Formula & Symmetry & System & Theory & Remark & Result \\
\hline
ordered Hf$_{0.5}$Zr$_{0.5}$O$_{2}$ & Pc & defect pair of carbon incorporated on the oxygen sublattice and interstitial hydrogen, polar orthorhombic phase, Hf and Zr in alternate (001) planes, charge +3, at a 3-fold site of O, C1 symmetry, local vibrational mode: the 2nd highest of 5, a bend or wag of H across its bond to C & HSE06 at r2SCAN's lattice & the structure may be metastable in r2SCAN & ω$_{harm}$ 1389 cm^-1 \\
hydroxyl-terminated α-Al$_{2}$O$_{3}$(0001) (15.3 μ-OH/nm²) & - & band of the O-H stretch of hydrogen-bonded OH bonded to two Al (the 3rd highest in wavenumber of 4 such; one mode per cell) at the reacting site before the step O-H* + O-MoF5* → (O)2MoF4* + HF (earlier: MoF6 binds at O-H and loses F as HF), 1.4 nm² cell & r2SCAN+rVV10 & such values missed their lab check in r2SCAN+rVV10 & harmonic vibrational wavenumber ν̃ 3671 cm^-1; harmonic band position after H → D exchange 2675 cm^-1 \\
wurtzite GaN & - & defect pair of germanium incorporated on the gallium sublattice and a nitrogen interstitial, charge 0, Cs symmetry, local vibrational mode: the 2nd highest of 5, mostly of atoms other than the defect's N & PBEsol at r2SCAN's lattice & - & ω$_{harm}$ 908 cm^-1 \\
α-cristobalite SiO2(101) with 4.9 single silanols per nm² & - & band of the O-H stretch of OH bonded to Mo (one mode per cell) at the reacting site after the step O-MoCl4* + H2O + H2O → O-MoCl3(OH)* + HCl + H2O (earlier: MoCl5 binds at O-H and loses Cl as HCl), 1.6 nm² cell & DFT-PBEsol & such values missed their lab check in r2SCAN+rVV10; the product may have lower forms & harmonic vibrational wavenumber ν̃ 3544 cm^-1 \\
gaseous AlHI2⁻ & - & doublet, anion of: hydridodiiodoaluminium & ωB97X-D3(BJ) & - & harmonic wave number ν̃ of vibration 1 of 6 in order of increasing energy 61 cm^-1; harmonic wave number ν̃ of vibration 2 of 6 in order of increasing energy 269 cm^-1; harmonic wave number ν̃ of vibration 3 of 6 in order of increasing energy 306 cm^-1; harmonic wave number ν̃ of vibration 4 of 6 in order of increasing energy 508 cm^-1; harmonic wave number ν̃ of vibration 5 of 6 in order of increasing energy 561 cm^-1; harmonic wave number ν̃ of vibration 6 of 6 in order of increasing energy 1775 cm^-1 \\
Si(110) with adsorbed H covering the rest of the surface & - & band of the Si-H stretch of SiH bonded to three Si (2 modes per cell) at the reacting site after the step SiH3Cl(g) → SiH3* + Cl* (at two bonded surface atoms (bare Si and bare Si)), 1.3 nm² cell & r2SCAN+rVV10 & the product may have lower forms & intensity-weighted band centre (harmonic) 2169 cm^-1; ν$_{anh}$ (Morse estimate) 2090 cm^-1; harmonic band position after H → D exchange 1559 cm^-1 \\
baddeleyite-type HfO$_{2}$ & - & defect pair of sulfur incorporated on the oxygen sublattice and interstitial hydrogen, charge +1, at a 3-fold site of O, C1 symmetry, local vibrational mode: the 2nd highest of 2, a bend or wag of H across its bond to O & RPBE at r2SCAN's lattice & - & ω$_{harm}$ 875 cm^-1 \\
H-terminated Si$_{0.5}$Ge$_{0.5}$(100)-(2×1) (one H per dimer atom) & - & band of the antisymmetric C-H stretch of CH3 bonded to Si (6 modes per cell) at the reacting site after the step Si-H* + SiMe3(NMe2) → Si-SiMe3* + HNMe2, 1.2 nm² cell & DFT-PBEsol & one random arrangement of the alloy; the product may have lower forms & intensity-weighted band centre (harmonic) 3033 cm^-1 \\
gaseous SeHI & - & name: hydridoiodoselenium & ωB97X-D3(BJ) & - & harmonic wave number ν̃ of vibration 1 of 3 in order of increasing energy 281 cm^-1; harmonic wave number ν̃ of vibration 2 of 3 in order of increasing energy 749 cm^-1; harmonic wave number ν̃ of vibration 3 of 3 in order of increasing energy 2488 cm^-1 \\
β-Si3N4(0001) with 6.0 NH2 and 6.0 NH per nm² & - & loss peak (mostly the antisymmetric N-H stretch of weakly hydrogen-bonded NH2 bonded to Si) in the infrared difference spectrum (after less before, reacting groups only, field normal to the surface, 20 cm-1 line width) of the step N-H* + MoF6 → N-MoF5* + HF, 1.5 nm² cell & r2SCAN+rVV10 & such values missed their lab check in r2SCAN+rVV10; the product may have lower forms & harmonic vibrational wavenumber ν̃ 3600 cm^-1 \\
Ge(110) with adsorbed H covering the rest of the surface & - & band of the antisymmetric deformation of CH3 bonded to Si (2 modes per cell) at the reacting site after the step SiH3CH3(g) → SiH2CH3* + H* (at two bonded surface atoms (bare Ge and bare Ge)), 1.4 nm² cell & r2SCAN+rVV10 & the product may have lower forms & intensity-weighted band centre (harmonic) 1439 cm^-1; harmonic band position after H → D exchange 1039 cm^-1 \\
bixbyite In$_{2}$O$_{3}$ & - & interstitial hydrogen, charge +1, C1 symmetry, local vibrational mode: the highest of 4, mainly a stretch of O-H & RPBE at r2SCAN's lattice & rough, as the stretch pulls hard on its neighbours & ω$_{harm}$ 3165 cm^-1 \\
zinc-blende AlAs & F-43m & interstitial H, charge -1, C2v symmetry, local vibrational mode: the 2nd highest of 4 & HSE06 at r2SCAN's lattice & the cell may be too small & harmonic wavenumber for a supercell of 64 lattice sites with single-k-point sampling 977 cm^-1 \\
2H-MoS$_{2}$ & P6$_{3}$/mmc & defect pair of nitrogen incorporated on the sulfur sublattice and niobium incorporated on the molybdenum sublattice, 2H polytype, at the measured lattice, charge 0, Cs symmetry, local vibrational mode: the 2nd highest of 4 & DFT-r2SCAN & - & ω$_{harm}$ 584 cm^-1; harmonic wavenumber after ¹⁴N → ¹⁵N isotopic substitution at the defect N atom 566 cm^-1 \\
gaseous InHCl⁺ & - & singlet, cation of: chlorohydridoindium & ωB97X-D3(BJ) & - & harmonic wave number ν̃ of vibration 1 of 4 in order of increasing energy 440 cm^-1; harmonic wave number ν̃ of vibration 2 of 4 in order of increasing energy 443 cm^-1; harmonic wave number ν̃ of vibration 3 of 4 in order of increasing energy 464 cm^-1; harmonic wave number ν̃ of vibration 4 of 4 in order of increasing energy 2074 cm^-1 \\
gaseous CrF2 & - & name: chromium difluoride & ωB97X-D3(BJ) & - & harmonic wave number ν̃ of vibration 1 of 3 in order of increasing energy 120 cm^-1; harmonic wave number ν̃ of vibration 2 of 3 in order of increasing energy 619 cm^-1; harmonic wave number ν̃ of vibration 3 of 3 in order of increasing energy 717 cm^-1 \\
AlN(10-10) passivated with one NH$_{2}$ group on every outermost Al and one H atom on every outermost N & - & band of the symmetric N-H stretch of weakly hydrogen-bonded NH2 bonded to Al (2 modes per cell) at the reacting site before the step N-H* + SiMe3(NMe2) → N-SiMe3* + HNMe2, 0.9 nm² cell & DFT-PBEsol & - & intensity-weighted band centre (harmonic) 3311 cm^-1 \\
clean Ru(0001) & - & band of the symmetric Ru-F stretch of F bonded to three Ru (one mode per cell) at the reacting site after the step MoF6 → MoF5* + F*, 1.0 nm² cell & DFT-PBEsol & such values missed their lab check in r2SCAN+rVV10; the product may have lower forms & harmonic vibrational wavenumber ν̃ 390 cm^-1 \\
InGaZnO$_{4}$ & P2/m & defect pair of lithium incorporated on the zinc sublattice and nitrogen incorporated on the oxygen sublattice, Ga and Zn ordered in rows, charge +3, C1 symmetry, local vibrational mode: the highest of 3 found about its light atoms & DFT-r2SCAN & its lab check passed, but had no case like this; further local modes may be missing & ω$_{harm}$ 1134 cm^-1; harmonic wavenumber after ¹⁴N → ¹⁵N isotopic substitution at the defect N atom 1113 cm^-1; harmonic frequency ω with an O atom 1.33 Å away from the defect's N labeled as ¹⁸O instead of ¹⁶O 1113 cm^-1 \\
(11-20)-oriented 4H-SiC with hydrogen surface termination outside the reaction site & - & band of the bend of SiH bonded to three C (the highest in wavenumber of 3 such; one mode per cell) at the reacting site after the step SiH4(g) → SiH3* + H* (at two bonded surface atoms (bare Si and bare C)), 1.1 nm² cell & rev-vdW-DF2 & the product may have lower forms & harmonic vibrational wavenumber ν̃ 880 cm^-1 \\
cubic GaAs & - & defect pair of nitrogen incorporated on the arsenic sublattice and interstitial hydrogen, charge +1, C3v symmetry, local vibrational mode: the highest of 4, mainly a stretch of N-H & RPBE at r2SCAN's lattice & - & harmonic wavenumber for a supercell of 64 lattice sites with single-k-point sampling 3286 cm^-1 \\
rhombohedral LaAlO3 & R-3c & N on O's site next to a vacancy of La, charge +2, C1 symmetry, local vibrational mode: the 3rd highest of 3 found about its light atoms & PBEsol at r2SCAN's lattice & its lab check passed, but had no case like this; the structure may be metastable in r2SCAN; further local modes may be missing & ω$_{harm}$ 857 cm^-1 \\
gaseous GeHF⁺ & - & doublet, cation of: fluorogermylene & ωB97X-D3(BJ) & - & harmonic wave number ν̃ of vibration 1 of 3 in order of increasing energy 557 cm^-1; harmonic wave number ν̃ of vibration 2 of 3 in order of increasing energy 814 cm^-1; harmonic wave number ν̃ of vibration 3 of 3 in order of increasing energy 1734 cm^-1 \\
gaseous SiCl2⁺ & - & doublet, cation of: silicon dichloride & ωB97X-D3(BJ) & - & harmonic wave number ν̃ of vibration 1 of 3 in order of increasing energy 188 cm^-1; harmonic wave number ν̃ of vibration 2 of 3 in order of increasing energy 568 cm^-1; harmonic wave number ν̃ of vibration 3 of 3 in order of increasing energy 731 cm^-1 \\
bromellite (BeO) & - & defect pair of boron incorporated on the beryllium sublattice and interstitial hydrogen, charge -2, C1 symmetry, local vibrational mode: the 3rd highest of 3, a bend or wag of H across its bond to B & DFT-r2SCAN & - & ω$_{harm}$ 1161 cm^-1; harmonic LVM frequency for ¹⁰B instead of ¹¹B at the defect B site 1164 cm^-1 \\
hydroxylated (-111) surface of monoclinic ZrO$_{2}$ with 4.5 bridging OH groups per nm² & - & band of the bend of OH bonded to two Zr (the higher in wavenumber of 2 such; 6 modes per cell), 1.3 nm² cell & rev-vdW-DF2 & such values missed their lab check in r2SCAN+rVV10 & intensity-weighted band centre (harmonic) 762 cm^-1 \\
2H-WS$_{2}$ & - & defect pair of carbon incorporated on the sulfur sublattice and interstitial hydrogen, 2H polytype, at the measured lattice, charge -1, C3v symmetry, local vibrational mode: the 2nd highest of 4, a bend or wag of H across its bond to C, 2-fold degenerate & DFT-PBEsol & - & ω$_{harm}$ 831 cm^-1 \\
sinoite (Si$_{2}$N$_{2}$O) & - & defect pair of a nitrogen-on-oxygen antisite defect and interstitial hydrogen, charge 0, Cs symmetry, local vibrational mode: the highest of 2, mainly a stretch of N-H & HSE06 at r2SCAN's lattice & - & ω$_{harm}$ 3566 cm^-1 \\
clean Si0.75Ge0.25(001)-2×1 & - & gain peak (mostly the antisymmetric Si-H stretch of SiH2 bonded to Si) in the infrared difference spectrum (after less before, reacting groups only, field normal to the surface, 20 cm-1 line width) of the step Si2H6(g) → Si2H5* + H* (at the two atoms of one dimer (bare Si and bare Si)), 2.4 nm² cell & r2SCAN+rVV10 & the product may have lower forms & harmonic vibrational wavenumber ν̃ 2216 cm^-1 \\
h-BN & P63/mmc & N on B's site next to interstitial H, at the measured lattice, charge +1, C3v symmetry, local vibrational mode: the only one, mainly a stretch of N-H & DFT-PBEsol & - & ω$_{harm}$ 2663 cm^-1 \\